TiNb3Ru8Al4 in R-3m, +1.2% biaxial strain in the (0001) plane by DFT (PBEsol) => DOS within ~0.4 eV of EF 0.277 states/eV per atom, E_strain 4.985 meV atom⁻¹, avg. in-plane stress (+ = tension) 4.927 GPa
MoNi₆Si₆ in P6/mmm, No. 191, (0001) plane strained biaxially by +2.4% by DFT-LDA (remark: doubtful) => DOS within ~0.4 eV of EF 0.430 states/eV per atom
IrTiO₄ in P2₁/c, No. 14, uniaxially strained by -0.5% along [001] by DFT (PBE) => DOS within ~0.4 eV of EF 0.388 states/eV per atom, E_strain 0.142 meV atom⁻¹, stress along the uniaxial loading direction (positive for tension) -0.884 GPa
MoCu5 in R-3c by DFT-LDA => DOS within ~0.4 eV of EF 0.757 states/eV per atom
NiCo₄Si₁₀ in C2/m, No. 12, uniaxially strained by +0.8% along [001] by optB88-vdW => DOS within ~0.4 eV of EF 0.290 states/eV per atom
TaVN2 in P-6, +1% biaxial strain in the (0001) plane by DFT (PBE) => DOS within ~0.4 eV of EF 0.243 states/eV per atom, E_strain 4.086 meV atom⁻¹, avg. in-plane stress (+ = tension) 6.338 GPa
Cu₂Ru₄Ta₃Ti₃ in P3̄m1, No. 164, (0001) plane strained biaxially by +2.4% by DFT-LDA (remark: doubtful: the average over energy may be far from the value at the Fermi level itself, and can even change the other way) => DOS within ~0.4 eV of EF 0.666 states/eV per atom
Mo₂HfN₃ in P6̄m2, No. 187, (101̄0) plane strained biaxially by +1.5% by DFT (PBE) => DOS within ~0.4 eV of EF 0.427 states/eV per atom, E_strain 9.849 meV atom⁻¹, avg. in-plane stress (+ = tension) 9.685 GPa
Ni₂Ir₃Si₁₀ in I4/mmm, No. 139 by LAK => DOS within ~0.4 eV of EF 0.217 states/eV per atom
Mo₇NbN₈ in P3m1, No. 156, uniaxially strained by -3% along [0001] by r2SCAN meta-GGA => DOS within ~0.4 eV of EF 0.400 states/eV per atom
Ni₇Pd₂Fe₂Mn in Pmm2, No. 25 by TPSS => DOS within ~0.4 eV of EF 0.708 states/eV per atom, DOS spin polarization near EF -46.78 %, maximum local spin moment 3.626 μ_B
t-Bi₂Pt by DFT (PBE) => DOS within ~0.4 eV of EF 0.431 states/eV per atom
Co4Hf4Ge7 in I4/mmm by r2SCAN meta-GGA (remark: doubtful: the average over energy may be far from the value at the Fermi level itself, and can even change the other way) => DOS within ~0.4 eV of EF 0.514 states/eV per atom
Ge₂SiC in Pmm2, No. 25, at 7.5 GPa by PW91 => DOS within ~0.4 eV of EF 0.132 states/eV per atom
TiCoSi in Pnma, on the lattice of ScCoSi by LDA (VWN) => DOS within ~0.4 eV of EF 0.883 states/eV per atom
TaTiSi in Pnma, No. 62, fixed HfTaSi cell by AM05 => DOS within ~0.4 eV of EF 0.623 states/eV per atom
VTa₅N₆ in P6̄2m, No. 189 by r2SCAN meta-GGA => DOS within ~0.4 eV of EF 0.140 states/eV per atom
WRuTiN₃ in Pm, No. 6, fixed TiTaWN₃ cell by DFT-LDA => DOS within ~0.4 eV of EF 0.466 states/eV per atom
Fe in I4/mmm, No. 139 by PW91 => DOS within ~0.4 eV of EF 1.258 states/eV per atom, maximum local spin moment 1.530 μ_B [observed: Fe (γ, Fm-3m): ordered moment = 0.7 μB (for Fe, neutron diffraction)]
Cu4Zn4AsP3 in P-43m, +3% biaxial strain in the (001) plane, other dimensions held by DFT (PBEsol) => DOS within ~0.4 eV of EF 0.107 states/eV per atom
C14 Mn₂Ta by RPBE => DOS within ~0.4 eV of EF 1.496 states/eV per atom
MoReS2Se2 in Pm, +2.4% biaxial strain in the (001) plane, other dimensions held by PBE+D3(BJ) => DOS within ~0.4 eV of EF 0.221 states/eV per atom, E_strain 14.71 meV atom⁻¹, avg. in-plane stress (+ = tension) 5.184 GPa
Ni₂Hf₃Si₃ in Cmcm, No. 63, +3.6% biaxial strain parallel to (100), zero out-of-plane strain by DFT (PBEsol) => DOS within ~0.4 eV of EF 0.519 states/eV per atom, E_strain 44.86 meV atom⁻¹, avg. in-plane stress (+ = tension) 12.51 GPa
MoCrN₂ in P3̄m1, No. 164, P3̄m1 ordering, 12% unlike pairs by DFT (PBE) => DOS within ~0.4 eV of EF 0.596 states/eV per atom